r2SCAN0+SOC gives As2 Ba1 Hg1 Sr1 [Cmc21] a calculated direct band gap of 1.385 eV.
DFT (LDA) gives Al2 N5 Sc2 Y1 [R3m] ((0001) biaxial strain, ε = -1.5%) (remark: doubtful: the gap is so narrow that the bands may be crossed or inverted) a calculated direct band gap of 0.860 eV.
DD-RSH-CAM predicts that thortveitite-type In2Ge2O7 [C2/m] has a calculated direct band gap of 5.653 eV. In the lab, it shows a band gap of 4.43 eV.
DFT-HSE06 predicts that BeZn2Te3 [Imm2] has a calculated direct band gap of 2.790 eV.
GW (G₀W₀@HSE06) predicts that Mg6 O3 S1 Se2 [P1] has a calculated direct band gap of 3.913 eV.
DD-RSH-CAM gives ordered CuBS1.5Se0.5 [C2] ((001) biaxial strain, ε = +1%) a calculated direct band gap of 2.969 eV.
DFT-HSE06 gives Hg1 Se1 Te2 Zn2 [Imm2] a calculated direct band gap of 1.064 eV.
HSE12 gives BeZnPbSiAs4 [I-4] a calculated direct band gap of 1.244 eV.